{"formula": "a-Si2N2O with coverages of 1.7 nm⁻² for NH2, 3.4 nm⁻² for OH and 3.4 nm⁻² for NH", "case": "etch step (*O)SiF3 + HCl(g) → *OH + SiClF3(g) (HCl breaking the last Si-O back bond; once the site has reacted with 2 HF; the site also has a dative bond to *NH2), Si with initial-state bonds to F at 1.64, 1.64 and 1.67 Å, to N at 1.75 Å and to O at 1.77 Å, 1.77 Å bond cleaving, in a 1.18 nm² cell", "xc": "r2SCAN+rVV10", "remark": "its edge-sharing tetrahedra may be unusually reactive; one patch of a glass that a learned potential made; one site of one small amorphous model; the reference surface relaxed to a lower form; the surface is metastable, as it has a lower form", "r(O–H) (newly formed bond, product) [angstrom]": 0.99}